Computed values

[PET-MAD-S 1.6 (machine-learned potential)] hexagonal SrNiSe3 (strontium nickel selenide) (#186) (remark: without LO-TO splitting): ω_max(Γ) = 283 cm^-1
[PET-MAD-S 1.6 (machine-learned potential)] tetragonal Hf4TaN4 (hafnium tantalum nitride) (#87) (remark: without LO-TO splitting): ω_max(Γ) = 548 cm^-1
[PET-OMat-S (machine-learned potential)] orthorhombic ordered HfNiSi0.5Ge1.5 (#38) (remark: without LO-TO splitting): ω_max(Γ) = 450 cm^-1
[MACE-MPA-0 (machine-learned potential)] PbB2HfO6 (R-3) (remark: without LO-TO splitting): ω_max(Γ) = 1167 cm^-1
[PET-OMat-S+D3(BJ) (machine-learned potential)] monoclinic ordered AlGeTe0.75S0.25 (#6) (remark: without LO-TO splitting): ω_max(Γ) = 402 cm^-1
[SevenNet-l3i5 (machine-learned potential)] trigonal Sc6AsN5 (#157) (remark: without LO-TO splitting): ω_max(Γ) = 562 cm^-1
[DFT-PBEsol] Sc2Rh4SnGe (P4/nmm) (remark: without LO-TO splitting): ω_max(Γ) = 296 cm^-1
[PET-OMat-S (machine-learned potential)] tetragonal intermetallic NbCo4Ag5 (#123) (remark: without LO-TO splitting): ω_max(Γ) = 211 cm^-1
[MACE-MPA-0 (machine-learned potential)] rhombohedral Mn2Pd4InP (manganese palladium indium phosphide) (#166) (remark: without LO-TO splitting): ω_max(Γ) = 239 cm^-1
[MACE-MPA-0 (machine-learned potential)] AlPb2TaO6 (Fm-3m) (remark: without LO-TO splitting): ω_max(Γ) = 766 cm^-1
[SevenNet-l3i5 (machine-learned potential)] tetragonal intermetallic FeMn4In5 (#123) (remark: doubtful: it relaxed to a cell whose proportions differ from the given one's by over 8%; without LO-TO splitting): ω_max(Γ) = 198 cm^-1
[MACE-MPA-0 (machine-learned potential)] cubic intermetallic CsNa2Bi (#225) (remark: without LO-TO splitting): ω_max(Γ) = 108 cm^-1
[PET-OMat-S (machine-learned potential)] MnFe3Ga4 (R3) (remark: without LO-TO splitting): ω_max(Γ) = 282 cm^-1
[MACE-MPA-0 (machine-learned potential)] BaTiPb2O6 (P4mm) (remark: without LO-TO splitting): ω_max(Γ) = 765 cm^-1
[DFT-r2SCAN] orthorhombic Cu3ClI2 (#44) (remark: without LO-TO splitting): ω_max(Γ) = 208 cm^-1
[PET-OMAD-S (machine-learned potential)] triclinic La3In3Se2S4 (#1) (remark: without LO-TO splitting): ω_max(Γ) = 237 cm^-1
[DFT-HSE06] cubic ordered MgCd0.25Hg0.75LaIn (#215) (remark: without LO-TO splitting): ω_max(Γ) = 175 cm^-1
[MACE-MPA-0 (machine-learned potential)] monoclinic Pb3HfTi2O9 (lead hafnium titanium oxide) (#6) (remark: without LO-TO splitting): ω_max(Γ) = 808 cm^-1
[EAM (force field)] tetragonal intermetallic Pt2NiAl3 (#115) (remark: without LO-TO splitting): ω_max(Γ) = 294 cm^-1
[DFT-PBEsol] HgMgSeTe (R3m) (remark: without LO-TO splitting): ω_max(Γ) = 283 cm^-1
[PET-MAD-S 1.6 (machine-learned potential)] rhombohedral Fr3Cs2AgSbP (#160) (remark: without LO-TO splitting): ω_max(Γ) = 283 cm^-1
[MACE-MPA-0 (machine-learned potential)] orthorhombic intermetallic Mo4CuPt2Ni (#38) (remark: without LO-TO splitting): ω_max(Γ) = 212 cm^-1
[MACE-MPA-0 (machine-learned potential)] tetragonal Ba2GaNbO6 (barium gallium niobium oxide) (#123), uniaxial strain ε = -2.4% along [100] (remark: without LO-TO splitting): ω_max(Γ) = 642 cm^-1
[DFT-PBEsol] cubic ordered PbZr0.5Ti0.5O3 (#225) (remark: without LO-TO splitting): ω_max(Γ) = 822 cm^-1